Simulation summary

[r²SCAN] amorphous ternary oxide containing gallium and zinc in a mole ratio of 1 to 2, Zn atom (bonded to 4 O at 1.90 to 2.00 Å), defect-free, melt-quenched sample 7 (remark: such values missed their lab check; a learned potential made the glass): ⁶⁷Zn quadrupolar coupling constant C_Q = 14.6 MHz, electric-field-gradient (EFG) asymmetry η = 0.21